DFT results

With r2SCAN, we obtain for GeSb4S4 (space group P-3m1, no. 164) (wavelength: 633, thickness: 10) a reflectance at 633 nm of 55 %, a localized surface plasmon resonance quality factor −ε1/ε2 at 633 nm of 0.00, a CIE L* of 79, an a* of 1, a CIELAB yellow-blue coordinate b* of -2 and a chroma C* of 2.
Calculations on Bi10Se3 (space group R-3m, no. 166) (wavelength: 633, thickness: 10) with r2SCAN yield a reflectance at 633 nm of 65 %, a localized surface plasmon resonance quality factor −ε1/ε2 at 633 nm of 0.00, a CIE L* of 86, an a* of -2, a CIELAB yellow-blue coordinate b* of -3 and a chroma C* of 3.